Simulation summary

compound & system & theory & remark & result \\
\hline
heavily selenium-doped SiGe (F-43m, 1.5×10²¹ dopant atoms/cm³ on 6.25% of the germanium sites) & ordered alloy supercell, periodic charge-neutral doping, pristine r2SCAN lattice constants, SOC not included & TASK on r²SCAN geometries & not checked against measurements; its carriers are neither clearly free nor bound & energy of the L-point electron valley measured from the conduction-band edge, without doping 0.541 eV \\
SiGe (space group F-43m) doped with V to 1.5×10²¹ cm⁻³ (6.25% substitution of Si) & ordered alloy supercell, periodic charge-neutral doping, pristine r2SCAN lattice constants, SOC not included & LAK on r²SCAN geometries & not checked against measurements & energy of the L-point electron valley measured from the conduction-band edge, without doping 0.450 eV \\
Ge-site-doped SiGe (F-43m) with 3.7×10²⁰ Pb atoms per cm³ (1.56% of that sublattice) & ordered alloy supercell, periodic charge-neutral doping, pristine r2SCAN lattice constants, SOC not included & r2SCAN & not checked against measurements & energy of the L-point electron valley measured from the conduction-band edge, without doping 0.421 eV; doping-induced shift of the L valley relative to the conduction band edge -0.007 eV \\
Sb-site-doped GaSb (F-43m) with 2.7×10²⁰ O atoms per cm³ (1.56% of that sublattice) & neutral dopant superlattice, lattice fixed at the undoped r2SCAN+rVV10 value, 3m site, without SOC & LAK on r²SCAN geometries & not checked against measurements; another form is close in energy, and other methods may prefer it & energy of the L-point electron valley measured from the conduction-band edge, without doping 0.129 eV; energy of the conduction-band valley 0.81 of the way from the zone centre to X in the undoped crystal, measured from the conduction-band edge 0.464 eV \\
SiGe (F-43m) with Be on 3.12% of the Si sites (7.3×10²⁰ cm⁻³) & ordered alloy, periodic array of neutral dopants, at the undoped r2SCAN lattice, no spin-orbit coupling & r2SCAN & not checked against measurements & energy of the L-point electron valley measured from the conduction-band edge, without doping 0.421 eV; doping-induced shift of the L valley relative to the conduction band edge 0.012 eV \\